(101)-oriented alpha-cristobalite SiO2 with 4.9 Q3 Si-OH surface sites per nm², band of the Si-O stretch of OH bonded to Si (mixed with the motion of the slab's own bonds; 3 modes per cell) at the reacting site after the step O-HfCl3* + HCOOH → O-HfCl2(O2CH)* + HCl (earlier: HfCl4 binds at O-H and loses Cl as HCl), supercell cross-section 1.6 nm² | rev-vdW-DF2 (remark: the product may have lower forms) | ⟨d⟩ of the stretching bonds: 1.632 angstrom
β-phase Si3N4 (0001) surface with areal densities of 6.0 NH2/nm² and 6.0 NH/nm², band of the symmetric N-H stretch of weakly hydrogen-bonded NH2 bonded to Hf and Si (one mode per cell) at the reacting site before the step N-HfCl3* + N2H4 → N-HfCl2(NHNH2)* + HCl (earlier: HfCl4 binds at N-H and loses Cl as HCl), supercell cross-section 1.5 nm² | r²SCAN+rVV10 | ⟨d⟩ of the stretching bonds: 1.014 angstrom | longitudinal Cartesian force constant between the bonded atoms: 40.5 eV/Å² | hydrogen bond length H···Cl or H···N: 2.35 angstrom